Simulation summary

DFT-PBEsol gives the Ce2AuP2O (110) surface in C2/m (d_slab = 3.9 Å) a N(E) within ~0.2 eV of EF of 2.769 states/eV per atom, a near-EF spin polarization of 88.70 % and a largest local magnetic moment (spin contribution) of 0.518 μB.

DFT-PBEsol predicts that a V_Si^{0} center in Ti3FeAl3Si2 in P31m (supercell of 27 atoms) has a N(E) within ~0.4 eV of EF of 0.803 states/eV per atom.